{"formula": "InGa4As3Sb2", "sg": "Cm", "case": "(010) surface, 6.3 Å film", "xc": "PBEsol", "electron affinity χ [eV]": 4.73}